{"formula": "Sr3Sc2O5Br2", "sg": "I4/mmm, no. 139", "xc": "r2SCAN+rVV10", "formation energy [eV per atom]": -3.3}
{"formula": "La-Ag-In compound La2AgIn", "sg": "P4/mmm, no. 123", "xc": "r²SCAN", "formation energy [eV per atom]": -0.5}
{"formula": "KY2CuS4 (potassium yttrium copper sulfide)", "sg": "Cmcm, no. 63", "xc": "HSE06", "formation energy [eV per atom]": -1.9}
{"formula": "Rb3FeS3 (rubidium iron sulfide)", "sg": "P2_1/c, no. 14", "xc": "r2SCAN+rVV10", "formation energy [eV per atom]": -1.2}